At the r²SCAN ΔSCF on r²SCAN+rVV10 geometries level, a Ti atom (in C9H21O3Ti; bonded to 3 O, and to 3 O of the surface) of the adsorbed product of the step O-H* + Ti(OiPr)4 → O-Ti(OiPr)3* + iPrOH on chlorinated α-Al2O3(0001) slab with a terminal Cl density of 5.1 nm⁻² and a bridging OH density of 5.1 nm⁻² (surface concentration Γ = 0.73 nm⁻²) (remark: not checked against measurements; the product may have lower forms; less sure, as electrons probably drifted into a level that the hole pulls down; less sure for a transition metal in a compound) shows a core-level Ti 2p3/2 binding-energy shift (relative to Ti bonded to 4 O in gaseous Ti(OiPr)4) of 2.48 eV and a final-state (screening) part of the Ti 2p3/2 shift (relative to Ti bonded to 4 O in gaseous Ti(OiPr)4) of -1.44 eV.
At the r²SCAN+rVV10 level, an unsupported (001) nanosheet comprising 6 cationic layers of orthorhombic Pca21-Hf0.5Zr0.5O2 (polar axis c, Hf and Zr in alternate planes, 1×2 cell, with 2 × (OH⁻ added on the positive face and H⁺ added on the negative face), doped with 1 Ta for Hf and 1 N for O per 53 Å² cell, dopants in the outermost cation layer at the polarization's positive face) (remark: not checked against measurements; includes a lasting rearrangement of the host; sensitive to the arrangement of H) shows a ΔE_vac(doped) − ΔE_vac(undoped) with ΔE_vac taken as positive minus negative polar face of -0.44 eV.
At the PBEsol on rescaled r²SCAN geometries level, B bound to the Nb vacancy in Nb-Al compound NbAl3 (space group I4/mmm) (B coordination: 4 Al + 1 Nb) (remark: not checked against measurements; a site further from the vacancy may bind it more) shows an interstitial B–vacancy binding energy without zero-point correction (positive = attractive) of -0.26 eV and an Eb(B–vacancy) for interstitial B (positive = bound, incl. r²SCAN ZPE) of -0.22 eV.
According to r²SCAN, the Σ99 (771)[1-10] symmetric tilt grain boundary in fcc Cu (loaded along the interface normal at 0 K with lateral lattice parameters held, 66-site bicrystal, 2.5 Å narrowest in-plane repeat, 12 Å between GBs, 450 eV cutoff, strain with respect to the clean bicrystal's length) (remark: a lower structure of the boundary exists; a rearranged structure's, as it gave way in part first, so it may depend much on the loading steps) has a d_Cu–Cu, most-stretched bond, at σ_max of 4.03 Å, a largest free-volume sphere radius at peak stress, measured to the nearest nucleus of 2.1 Å and a largest lateral relative displacement of neighbouring atom pairs at maximum stress of 1.3 Å.
According to PBEsol (partly with r²SCAN force constants) + T-matrix and Boltzmann transport, the point defect Cr_Zn in ZnO (zinc oxide) (q = +2, S = 2/2, without phonon–carrier scattering, n_def = 1×10²⁰ cm⁻³) (remark: the same calculation in r2SCAN missed its lab check on dopants that give free carriers; the defect's scattering is probably a little low; leaves out scattering by the defect's spin or reorientation; the longest shear waves are probably too slow) has an average phonon-defect scattering rate at 0.5 THz of 0.019 ns⁻¹ and an average phonon-defect scattering rate at 1 THz of 0.26 ns⁻¹.
According to r²SCAN, an O atom (bonded to 3 In and 1 Zn at 2.04 to 2.35 Å) in amorphous In-Zn oxide (In:Zn = 2:1) (defect-free, quenched sample 6) (remark: such values missed their lab check; a learned potential made the glass) has a ¹⁷O quadrupolar coupling constant C_Q of 2.05 MHz and an electric-field-gradient (EFG) asymmetry η of 0.43.
According to DD-RSH-CAM, the point defect Sr_Ga in ordered Ga0.875Al0.125As (space group F-43m) (ordered alloy, 24g site, 4 As neighbours at a mean 2.46 Å) (remark: this charge state isn't settled) has a nearest-neighbour Sr–As distance, charge state +1 of 2.83 Å and a displacement of Sr from the lattice site in charge state +1 of 1.07 Å.
At the r²SCAN+rVV10 level, the reaction Si-C + CH3OH → Si-OCH3 + H-C of one molecule with one Si-C bond in amorphous SiOCN with 11 at.% H (Si40O40N18C10H14 model) (at one 1.86 Å bond picked as typical, with the attacked Si bonded to 2 O, 1 N and 1 C, and the leaving C to 2 H and 2 Si at angles of 109°, 110° and 112° to the bond, with the molecule beside it, before it reacts) (remark: the glass is a bond-switching model) shows a Bader effective charge of the Si being attacked of 3.12 e, a leaving C Bader charge of -1.48 e, an AIM charge on the oxygen atom from the reactant molecule of -1.18 e and a QTAIM charge of the transferred H atom of 0.62 e.
According to r²SCAN+rVV10, a wurtzite-type Zn0.67Mg0.33O(0001) capacitor with Hf-terminated HfN(111) electrodes at zero bias (film thickness 8 cation layers, ordered zigzag chains of the minor cation, B1-HfN constrained to the film's in-plane lattice, one domain) (remark: not checked against measurements) has a lower principal value of the electrode's lattice-mismatch strain when fitted to the film (positive if stretched) of 1.4 % and an upper principal value of the electrode's lattice-mismatch strain when fitted to the film (positive if stretched) of 1.5 %.
According to PBEsol on r²SCAN geometries, iron diffusion via vacancies in HfN (hafnium nitride) (space group Fm-3m) (on the N sublattice, in a pair with one N vacancy) (remark: not checked against measurements; activation energies built on it missed their lab check) has an activation energy for migration in three dimensions of 2.71 eV and a highest saddle-point energy for solute jumps, relative to the most stable solute–vacancy pair of 2.33 eV.
According to HSE06 on r²SCAN geometries, a Ga atom (neighbours O at 1.82, 1.87, 1.88 and 1.88 Å; nearest metal Ga at 2.87 Å; 2.18 Å from the defect) at an O vacancy holding two H (charge +1; as H2; the missing O was bonded to 2 Ga and 2 Zn; nearest metals Ga at 2.2 Å, Ga at 2.3 Å, Zn at 2.3 Å, Zn at 2.4 Å and Zn at 3.4 Å) in gallium zinc oxide (amorphous, 2 Ga per 1 Zn) (remark: not checked against measurements; a learned potential made the glass; this method's Ga and In couplings were 30 to 70% too small in two measured radicals; the isotropic part lacks core polarization; this form is never the stable one in HSE06) has a ⁶⁹Ga isotropic hyperfine coupling constant of 25.8 MHz, a smallest-magnitude principal value of the ⁶⁹Ga hyperfine tensor of 22.5 MHz, a principal ⁶⁹Ga hyperfine coupling constant of intermediate magnitude of 22.9 MHz and a largest-magnitude principal component of the gallium-69 hyperfine interaction of 32.0 MHz.
According to harmonic transition-state theory on r²SCAN+rVV10//rev-vdW-DF2, decomposition of CH4* to CH3* + H* on Al/Co-terminated CoAl(110) preloaded with 7.7 CH3/nm² (A = 0.91 nm²) (remark: the same calculation in rev-vdW-DF2 missed its lab check on clean surfaces' barriers; the energy of spin polarization is rev-vdW-DF2's; the program warned about an electronic state; the barrier may be too high, as the path starts above the reactants' lowest state; the slab's lower magnetic state isn't used) has a log10 of the reverse reaction rate per site in s⁻¹ at unit coverages and 300 °C of 8.0.
According to PBEsol on HSE06 geometries, the Zr_Al–S_N pair in AlN (aluminum nitride) (spin-1/2 center with charge -1 and roughly C1 symmetry) (remark: the ground state is unsure) has a total aluminum spin population of 0.28 electrons, a total nitrogen spin population of 0.23 electrons, a total sulfur spin population of 0.07 electrons and a total zirconium spin population of 0.43 electrons.
At the r²SCAN level, a recoiling Hf atom in HfO2 (monoclinic baddeleyite structure, axes a < b < c, β = 99°, bonded to 7 O, 192-atom cell at 0 K, kicked along [-1 -0.09 0.02], 47° from pointing at a bonded neighbour, on a line that passes 0.8 Å from the O atom 3.5 Å ahead, one trajectory after a recoil of 51.4 eV) (remark: not checked against measurements) shows a total formation energy of the relaxed residual defects of 11.92 eV.
At the r²SCAN+rVV10 level, P42/nmc tetragonal HfO2 containing 3.12% strontium and 6.25% niobium on the metal sites (unstressed, disorder represented by a single Hf29Nb2SrO64 quasirandom cell) (remark: not checked against measurements; the tetragonal cell is distorted, and is tetragonal only on average) shows a shortest edge length of the pseudo-cubic unit cell of 5.081 Å, a median of the three pseudocubic lattice parameters of 5.087 Å and a longest pseudocubic lattice parameter of 5.149 Å.
At the rev-vdW-DF2 level, the elementary step CH3C(CH2)NCCH3* → CH3CNC(CH2)CH2* + H* on the Al/Cu-terminated θ-CuAl2(101) surface (remark: this method missed its lab check) shows an activation barrier relative to the adsorbed reactant of 1.02 eV.